Computed values

α-quartz silicon dioxide, substitutional boron impurity at the silicon site next to interstitial potassium, global-minimum configuration found for each charge state by DFT-HSE06 (remark: not checked against measurements) -> charge-state transition level (+1/0) referenced to the VBM 1.47 eV
tantalum monophosphide in I41md, suspended (001)-oriented film, 0.57 nm in thickness,, asymmetric slab of 4 atomic layers, ordered O adlayer (9 atoms/nm²) on the Ta-terminated top surface, 300 K, transport along the higher-conductivity in-plane <100> direction by DFT-r2SCAN (remark: not checked against measurements) -> ballistic-limit G/W 3.89 G₀/nm, area-specific ballistic conductance G_bal/A 0.529 ×10¹⁵ S/m², ballistic conductance per unit area relative to bulk 10.4, electrical conductivity normalized to the bulk value for the same constant relaxation time 10.5
wurtzite AlN in P63mc, C on Al's site, net spin 1 μB at charge +2 and 0 μB at charge +1 by HISS (remark: one vibration describes it poorly; such barriers missed their lab check, and real ones can be far lower) -> classical barrier for hole capture at charge state +1 (configuration-coordinate diagram) 0.60 eV
bare (100) face of TiN, surface N atom (bonded to 5 Ti, and to Si of the adsorbate; 0.2 Å above the adsorbate-free surface's top heavy atom) beside the adsorbed product of the step SiH2(NHtBu)2 → SiH2(NHtBu)* + NHtBu*, adsorption density 0.86 nm⁻² by RPBE ΔSCF on r2SCAN+rVV10 geometries (remark: its lab check passed, but had no case like this; the program warned about the relaxation's electronic state; the product may have lower forms) -> N 1s binding energy (referenced to the Fermi level, calibrated to one measured line) 397.73 eV, binding energy offset of the nitrogen 1s photoemission peak from the substrate's own peak 0.51 eV
Cu(acac)2* → Cu(CH3C(O)CHC(CH2)O)(acac)* + H* (acac = acetylacetonate) on the Al-terminated θ-CuAl2(001) face with a preadsorbed C2H5 layer of 2.7 per nm², 1.83 nm² cell, acac: acetylacetonate by harmonic transition-state theory on RPBE//rev-vdW-DF2 (remark: the surface itself rearranges; it may split as it lands; may be too fast, as any rise to the separated fragments isn't counted) -> log₁₀ of the forward rate constant kf (s⁻¹) at 200 °C 5.1, log₁₀ of the forward rate constant kf (s⁻¹) at 300 °C 6.6, log₁₀ of the forward rate constant kf (s⁻¹) at 400 °C 7.6
pristine copper (111) substrate, C atom (in C6H5CoO; bonded to O and Co, and to Cu of the surface) of the adsorbed product of the step CoCp(CO)2 → Co(C5H5)(CO)* + CO*, adsorption density 1.14 nm⁻² by r2SCAN ΔSCF on r2SCAN+rVV10 geometries (remark: its lab check passed, but had no case like this; not fully relaxed in its magnetic state; the product may have lower forms) -> C 1s binding energy (referenced to the Fermi level, calibrated to one measured line) 285.70 eV
Al4Sb3As in P-43m, S on As's site, an ordered alloy by r2SCAN+rVV10 -> QTAIM charge of the S atom with the defect in the +1 charge state -1.65 e
am-HfO2 with a surface OH concentration of 6.7 per nm², surface O atom (bonded to H and Hf, and to Hf of the adsorbate; donating an H bond to O; 2.7 Å below the adsorbate-free surface's top heavy atom) beside the adsorbed product of the step O-H* + O-HfCl3* → (O)2HfCl2* + HCl (earlier: HfCl4 binds at O-H and loses Cl as HCl), adsorption density 0.84 nm⁻² by r2SCAN ΔSCF on r2SCAN+rVV10 geometries (remark: its lab check passed, but had no case like this; one small patch, and a learned potential made the glass; the product may have lower forms) -> EB(O 1s) (adsorbate-free surface E_vac = 0, calibrated to one experimental line) 535.58 eV, binding energy offset of the oxygen 1s photoemission peak from the substrate's own peak 1.23 eV, initial-state term of ΔEB(O 1s) relative to the substrate line 0.42 eV, O 1s final-state shift vs. the substrate line 0.81 eV